First-principles data

Q: What does r2SCAN with semicore states give for an In atom (bonded to 5 O at 2.09 to 2.31 Å) in amorphous InGaZnO4 of low density (5.24 g/cm³) (defect-free, quenched sample 5) (remark: such values missed their lab check, which had only other elements; a learned potential made the glass)?
A: The QCC C_Q for In-115 is -202 MHz.

Task: estimate the DFT-r2SCAN result for an In atom (bonded to 5 O at 2.04 to 2.20 Å) in amorphous In2O3 (defect-free, quenched sample 1) (remark: such values missed their lab check, which had only other elements; a learned potential made the glass).
Answer: QCC C_Q for In-115 -229 MHz and asymmetry parameter of the nuclear quadrupole interaction 0.66

Q: What does LAK on r2SCAN geometries give for an In atom (bonded to 6 O at 2.08 to 2.64 Å) in a-InGaZnO (In:Ga:Zn = 2:1:1) (defect-free, quenched sample 4) (remark: such values missed their lab check, which had only other elements; a learned potential made the glass)?
A: The QCC C_Q for In-115 is -241 MHz.